CH₃N on Si-terminated tetragonal WSi₂(112) was studied in r2SCAN+rVV10//rev-vdW-DF2 (remark: the same calculation in rev-vdW-DF2 missed its lab check), where its E_form (ref. CH₄(g), NH₃(g), H₂(g)) equals 0.36 eV.